{"formula": "Ir(cyclo[CH2CHCHCHCHCH])(ethylcyclopentadienyl)* → Ir(ethylcyclopentadienyl)* + cyclo[CH2CHCHCHCHCH]* on the Ir(100) surface", "xc": "harmonic transition-state theory on RPBE//rev-vdW-DF2", "300 °C reverse rate constant per site at unit coverages, log10(k/s⁻¹)": -11.2}